Simulation summary

NaAuTe (P63/mmc) | r²SCAN | G_VRH 12.76 GPa | Hill-averaged Young's modulus 34.21 GPa | single-crystal elastic constant C11 103.8 GPa | single-crystal elastic constant C12 66.77 GPa | single-crystal elastic constant C13 11.24 GPa | single-crystal elastic constant C33 28.55 GPa
C30H20 (P-1), at 1 GPa | r2SCAN+D3(BJ) (remark: doubtful) | harmonic mean of the directional hole effective masses 6.116 m_0
Ni2CoV2Si4 (P3m1) | SCAN | density of states N(E) averaged over approximately E_F ± 0.2 eV 0.379 states/eV per atom | spin polarization around the Fermi energy 60.90 % | maximum atom-resolved spin moment 0.770 μ_B
TiHfMg4O8 (P-1) | MACE-MPA-0 (machine-learned potential) | G_VRH 62.81 GPa | Hill-averaged Young's modulus 162.9 GPa | Hill-averaged Poisson ratio 0.297 | speed of sound (longitudinal, polycrystalline) 7.152 km s⁻¹ | S-wave velocity of the polycrystalline material 3.846 km s⁻¹ | θ_D from the mean sound velocity 549.2 K
BiSeI (P21/m) | r2SCAN+rVV10 | harmonic mean of the directional hole effective masses 2.784 m_0
ZnMg5Se3Te3 (P3m1) | r²SCAN | ρ_calc 3.845 g/cc | average nearest-neighbor distance 2.600 Å | lattice parameter a 4.348 Å | c lattice constant 21.28 Å | ⟨d_NN⟩ (Mg site, 4-fold coordination) 2.674 Å
C10H8BrNO2S (P-1) | mBEEF (remark: doubtful) | harmonic mean of the directional hole effective masses 3.206 m_0
Hf3ScC2Se2 (P3m1), on the lattice of ScHf3C2S2 | r²SCAN | average nearest-neighbor distance 2.374 Å | ⟨d_NN⟩ (Se site, 6-fold coordination) 2.685 Å
Pd2ScSb (Fm-3m) | PBEsol | density of states N(E) averaged over approximately E_F ± 0.4 eV 0.358 states/eV per atom
C16H12N2O8PtS4 (P-1), at 6 GPa | HSE06+D3(BJ) (remark: doubtful: the cell isn't fully relaxed) | electron band mass 1.03 m_0
Bi2MnSr (I-4m2), at 6 GPa | N12 | net spin moment 0.0 μ_B/atom
Mg4Pd3In (P4/mmm), +2.4% uniaxial strain along [001], other dimensions held | PBEsol | density of states N(E) averaged over approximately E_F ± 0.2 eV 0.331 states/eV per atom | tension-positive uniaxial stress 1.949 GPa
BiBr3 (P21/c) | rev-vdW-DF2 | lattice parameter a 6.841 Å | lattice parameter b 12.39 Å | c lattice constant 7.148 Å | ρ_calc 5.239 g/cc | average nearest-neighbor distance 2.891 Å | β angle of the conventional unit cell 110.2 degrees
Al3ReTi2Sc2 (I-4m2) | PET-OMat-S (machine-learned potential) | lowest zone-center optical phonon frequency (negative if imaginary) 108.0 cm^-1
Zn2Li2Sr3As4 (P-3m1) | HSE06 | calculated min. direct gap 0.837 eV
Ta2CaKO6 (Cmmm) | r²SCAN | ρ_calc 7.024 g/cc | average nearest-neighbor distance 2.136 Å | lattice parameter a 7.936 Å | lattice parameter b 8.006 Å | c lattice constant 3.997 Å | ⟨d_NN⟩ (Ta site, 6-fold coordination) 2.002 Å